compound  space group  case  method  remark  result
MnSrSb2  P4/nmm, #129  -  DFT (r2SCAN)  not the ground state  unit-cell edge length a 4.430 angstrom; c-axis lattice parameter 11.78 angstrom
GaMg4Ba5  P4/mmm, #123  (101) surface, 8.1 Å slab  DFT (LDA)  -  calculated bandgap 0.00 eV
Al2HfSc9  P4/mmm, #123  neutral Sc-site vacancy (V(Sc)) (site 1 of 4), supercell size: 24 atoms  DFT (r2SCAN)  -  average outward displacement of the defect's nearest neighbors -0.038 angstrom; maximum host-atom displacement Δr_max 0.656 angstrom
Ta2Zr4SiC4  C2/m, #12  -  DFT (r2SCAN)  -  density of states N(E) averaged over approximately EF ± 0.4 eV 0.315 states/eV per atom; VRH shear modulus G 121.6 GPa; Young's modulus E in the Hill approximation 298.4 GPa; ΔH_mix relative to Zr4Ta2C5 (C2/m) and Zr4Ta2Si5 (C2/m) 168.9 meV atom⁻¹; Voigt-Reuss-Hill Poisson ratio ν_VRH 0.227; polycrystalline longitudinal sound velocity 6.447 km s⁻¹
ZnRh3Nb2  P4/mmm, #123  (110) surface, 6.1 Å slab  DFT (PBEsol)  -  specific surface energy 2.40 J m⁻²
BaHAt  P4/nmm  -  hybrid DFT (HSE06)  -  electron band mass 0.48 mₑ
AlAgS2O8  C2/m, #12  -  DFT (LDA)  doubtful: it includes the strain energy of another functional's geometry  formation energy per atom -1.86 eV per atom
CaPtAuAl2  P4/nmm  (100) surface, 4.3 Å film  DFT (r2SCAN)  -  mean nearest-neighbour distance 2.558 angstrom; slab thickness between the outermost nuclei 3.061 angstrom; smallest interatomic separation 2.425 angstrom
TiHf2N3  P21/m, #11  (100) surface, 16.2 Å slab  DFT (PBEsol)  -  specific surface energy 2.89 J m⁻²
Sn2Pb5Se7  P-1, #2  Bi substitutional on Sn (Bi(Sn)), 1 in every 4 substituted  DFT (r2SCAN)  doubtful: it includes the strain energy of another functional's geometry  energy of substitution 0.59 eV
ZnNi3Co3Ru  Fmm2, #42  -  DFT (PBEsol)  -  formation energy per atom 0.04 eV per atom
Rh2NbCa  P4/mmm, #123  (110) surface, 6.7 Å slab  r²SCAN+D3(BJ)  -  density of states N(E) averaged over approximately EF ± 0.2 eV 0.838 states/eV per atom
MgSeO4  I-4, #82  (100) surface, 13.5 Å slab  DFT (PBEsol)  -  specific surface energy 0.37 J m⁻²
K2NiF4-type Ca2SiO4  -  (001) surface, 5.8 Å slab  DFT (PBEsol)  -  ionization energy 4.06 eV
Ga2Zn3Ge3N8  Cmm2, #35  Pb substitutional on Ga (Pb(Ga)) (site 1 of 2), 1 in every 4 substituted  DFT (PBEsol)  -  density of states N(E) averaged over approximately EF ± 0.4 eV 0.092 states/eV per atom
Sn3In12Mg  P4/mmm, #123  -  DFT (PBEsol)  -  density of states N(E) averaged over approximately EF ± 0.4 eV 0.436 states/eV per atom